First-principles data

Crystal	Space group	Functional	Remark	Extinction coefficient at 589 nm
tetragonal ordered Ti<sub>3</sub>Sc<sub>0.5</sub>In<sub>0.5</sub>N	P4/mmm	r2SCAN meta-GGA	doubtful: two programs disagree under PBEsol	2.608
tetragonal TaV<sub>2</sub>Ge<sub>2</sub>	P4/mbm	DFT (PBEsol)	doubtful: two programs disagree under PBEsol	3.117